{"formula": "SiO₂(101) (α-cristobalite, 4.9 single silanols/nm²)", "case": "band of the bend of OH bonded to Si (mixed with the Si-O stretch of OH bonded to Si; motion of the slab's own bonds; 4 modes per cell) at the reacting site before the step O-H* + SiMe2(NMe2)2 → O-SiMe2(NMe2)* + HNMe2, cell covering 1.6 square nanometres", "xc": "r2SCAN+rVV10", "remark": "not checked against measurements", "out-of-plane IR intensity per cell [km/mol]": 130}
{"formula": "H-terminated Si(110) (apart from the reaction site)", "case": "band of the Si-H stretch of SiH bonded to three Si (2 modes per cell) at the reacting site after the step SiH2Cl2(g) → SiH2Cl* + Cl* (at two bonded surface atoms (bare Si and bare Si)), cell covering 1.3 square nanometres", "xc": "r2SCAN+rVV10", "remark": "not checked against measurements; this method's intensities are noisy on Si and Ge, and weak ones by twofold or more; the product may have lower forms", "out-of-plane IR intensity per cell [km/mol]": 8.1}